Computed values

We ran DFT (LDA) on VWS2Se2 (space group P-6m2) (fixed TaWS2Se2 cell) and found that its DOS within ~0.2 eV of E_F is 0.454 states/eV per atom, its DOS spin polarization near E_F is -8.56 % and its largest local spin magnetic moment μ_spin is 0.426 μB.